Computed values

Calculations on the (010) surface of Pd3Cu2Au4Sn (space group Cmmm) with PET-MAD yield an adsorption energy of whole H2O by a learned potential, which relaxed the structures of -0.18 eV.
In experiments on Ta2SrO6 (orthorhombic, Pnma), the band gap is 4.4 eV. With HSE06, we obtain for Ta2SrO6 (space group Fm-3m) a computed least direct gap of 3.77 eV, a density of 7.36 g/cm³ and an energy above competing phases of 40 meV/atom.
With r2SCAN+rVV10, we obtain for Ga38As33 (space group P-4m2) a density of 5.34 g/cm³, an energy above competing phases of 21 meV/atom, a cohesive energy of 3.43 eV/atom and a states at Fermi level of 0.05 per eV per atom.
Calculations on Ho2NiSn6 (space group Cmmm) with r²SCAN yield an energy of formation of -0.48 eV/atom.
Calculations on Al3GaSb2As2 (space group Pmn2_1) with r2SCAN+rVV10 yield a volume of 25.7 Å³/atom.
With r²SCAN, we obtain for CaWO4 (space group P2/c) a net moment of 0.00 μB/atom.
With r2SCAN+rVV10, we obtain for In7GdTeSe19 (space group P1) (remark: the magnetic order is undecided) a net moment of 0.25 μB/atom.
Calculations on a neutral Si vacancy in Gd2Si2O7 (space group P2_1/c) (Si-rich conditions) with r²SCAN yield a defect formation energy of 12.00 eV.
Calculations on Nd7B8C8TeSeS3 (space group P1) with r2SCAN+rVV10 yield a shear modulus of 80 GPa and a Young's modulus of 199 GPa.
Calculations on WTiC2 (space group R3m) with r²SCAN yield a computed band gap of 0.00 eV.
With r²SCAN, we obtain for SiC2 (space group Pna21) a shear modulus of 203 GPa and a Young's modulus of 480 GPa.
With r2SCAN+rVV10, we obtain for Th2CAs (space group I-42d) a net moment of 0.00 μB/atom.
Calculations on Al2Pt6MnCa (space group I4/mmm) with r²SCAN yield a bulk modulus of 158 GPa.
With r2SCAN+rVV10, we obtain for Sn6HgPbCa20As6Se18 (space group P-31m) a volume of 26.7 Å³/atom.
Calculations on Hf2Se3 (space group Fddd) with r²SCAN yield a density of 8.78 g/cm³, an energy above competing phases of 40 meV/atom, a cohesive energy of 5.49 eV/atom and a states at Fermi level of 0.40 per eV per atom.
With r2SCAN, with faces that a learned potential relaxed and DFT didn't, we obtain for TaHfC2 (space group R-3m) a formation energy of a 5 nm particle, from slabs that a learned potential relaxed and DFT didn't of -0.702 eV per atom.
With r2SCAN+U, we obtain for TiMnO4 (space group P2_1/c) an energy of formation of -2.55 eV/atom.
Calculations on LaLi3Sb2 (space group P-3m1) (start: r²SCAN) with GW (G₀W₀@r2SCAN) yield a computed band gap of 0.40 eV.
With r2SCAN+rVV10, we obtain for YB3O6 (space group P-1) a volume of 10.0 Å³/atom.
Calculations on La2NI2 (space group R-3m) with r2SCAN+rVV10 yield a surface energy of the lowest termination of the easiest face of 0.12 J/m² and a work function of the lowest termination of the easiest face of 4.55 eV.
With the study of doping limits (r2SCAN, against HSE06's band edges), we obtain for TiHgLa2O6 (space group P2_1/c) a p-type doping limit above the valence-band top of 1.47 eV and a n-type doping limit below the conduction-band bottom of 1.92 eV.
Calculations on Fe3YSi2 (space group P6/mmm) with r²SCAN yield a density of 6.03 g/cm³, an energy above competing phases of 35 meV/atom, a cohesive energy of 5.03 eV/atom and a states at Fermi level of 0.20 per eV per atom.
With HSE06, we obtain for VMnCa2O6 (space group P2_1/c) a computed band gap of 1.46 eV.
Calculations on Sn2InCuPt3Hf3 (space group Imm2) with TASK yield a computed excess of the least direct gap over the band gap in TASK of 0.37 eV.
With HSE06, we obtain for SnMoO4F2 (space group P-1) a computed least direct gap of 4.86 eV and a computed band gap with spin-orbit coupling of 4.86 eV.
Calculations on SrScTi3SiN3 (space group Cmcm) with r²SCAN (remark: the magnetic order is undecided) yield a net moment of 0.00 μB/atom.
Calculations on AgErSe2 (space group P2_12_12_1) with r²SCAN yield an energy of formation of -1.42 eV/atom.
With r²SCAN, we obtain for NbNa2SbO6 (space group R-3) a volume of 12.9 Å³/atom.
With a learned potential, on a structure that the potential relaxed and DFT didn't, we obtain for Hf2B2O7 (space group P4_12_12) a volume by a learned potential, on a structure that it relaxed and DFT didn't of 9.36 Å³ per atom, a formation energy by a learned potential, on a structure that it relaxed and DFT didn't of -3.256 eV per atom and an energy above rivals by a learned potential, on a structure that it relaxed and DFT didn't of 121 meV per atom.
With r2SCAN+U, at the ground state's structure, we obtain for SrGdO2F (space group Pnma) an estimated depth of Ce³⁺'s 5d level below the conduction band of -0.10 eV.
Calculations on Zn2SnSiAs4 (space group I-42m) with HSE06+D3 yield a net moment of 0.00 μB/atom.
Calculations on Al2InAs3 (space group Pmn2_1) with r2SCAN+rVV10 yield a bulk modulus of 71 GPa.